Calculated properties

Calculations on the gas-phase dissociation nHexNH2 → CH3CH2CH2CH2CH2CH2NH + H (parent molecule: hexylamine) with CCSD(T)//ωB97X-D3(BJ) (remark: not checked against measurements) yield a BDE at 0 K of 4.23 eV.
With PBE0-D3(BJ)//ωB97X-D3(BJ), we obtain for the reaction TiCl(OH)(g) → Ti(OH)(g) + Cl(g) (remark: not checked against measurements; a ground state's spin is unsure) a BDE at 0 K of 5.11 eV.
With ωB97M-V//ωB97X-D3(BJ), we obtain for the gas-phase dissociation RhCp(thf) → Rh(thf) + Cp (thf: tetrahydrofuran) (remark: not checked against measurements; a ground state's spin is unsure) a BDE at 0 K of 3.40 eV.
With PBE0-D3(BJ)//ωB97X-D3(BJ), we obtain for the reaction CF3CHFCHF2(g) → CF3CHFCHF(g) + F(g) (parent molecule: 1,1,1,2,3,3-hexafluoropropane) (remark: not checked against measurements) a BDE at 0 K of 4.82 eV.